Q: What does GGA-PBE give for Rb2IrF6 (P-3m1)?
A: The heat of formation is -2.19 eV atom⁻¹.

Task: estimate the GGA-PBE result for Ag2SeBr6 (Fm-3m, cubic) (remark: doubtful: it includes the strain energy of another functional's geometry).
Answer: heat of formation -0.05 eV atom⁻¹

Task: estimate the GGA-PBEsol result for GeSiC2 (Pmm2).
Answer: heat of formation 0.62 eV atom⁻¹

Task: estimate the GGA-PBE result for LuSBr (Pmmn, orthorhombic) (remark: doubtful: it includes the strain energy of another functional's geometry).
Answer: heat of formation -2.09 eV atom⁻¹

Task: estimate the PET-OMAD-S (machine-learned potential) result for Zn4SSe2Te (I-4, tetragonal).
Answer: heat of formation -0.62 eV atom⁻¹

Task: estimate the GGA-PBE result for Tl3SbS3 (R3m).
Answer: heat of formation -0.34 eV atom⁻¹

Q: What does GGA-PBE give for CdZnPt2F12 (P-1, triclinic)?
A: The heat of formation is -1.70 eV atom⁻¹.

Q: What does GGA-PBE give for ordered HgS0.5Se0.5 (R-3m, rhombohedral) (remark: doubtful: it includes the strain energy of another functional's geometry)?
A: The heat of formation is 0.00 eV atom⁻¹.

Task: estimate the GGA-PBEsol result for a two-dimensional (2D) nanosheet of HfSeTe.
Answer: heat of formation -0.90 eV atom⁻¹

Task: estimate the r²SCAN result for rutile HfO2 (P42/mnm, tetragonal).
Answer: heat of formation -3.76 eV atom⁻¹
As measured, HfO2 (phase not stated) has a formation enthalpy of -266 kcal/mol, or -3.84 eV/atom (298 K).

Task: estimate the r²SCAN result for Li2Nb2O3Te3 (R3) (remark: doubtful: it includes the strain energy of another functional's geometry).
Answer: heat of formation -1.35 eV atom⁻¹

Q: What does SevenNet-l3i5 (machine-learned potential) give for Ru2PtCuAl (I4mm, tetragonal)?
A: The heat of formation is -0.29 eV atom⁻¹.

Task: estimate the WC result for WVO4 (Pc, monoclinic) (remark: doubtful: it includes the strain energy of another functional's geometry).
Answer: heat of formation -2.29 eV atom⁻¹

Q: What does PW91 give for MnCo2NiAl4 (Cmmm) (remark: doubtful: it includes the strain energy of another functional's geometry)?
A: The heat of formation is -0.54 eV atom⁻¹.

Q: What does GGA-PBE give for FeCoSi (P-3m1, trigonal)?
A: The heat of formation is -0.40 eV atom⁻¹.

Q: What does GGA-PBEsol give for AuMg4As3 (P-6m2, hexagonal)?
A: The heat of formation is -0.27 eV atom⁻¹.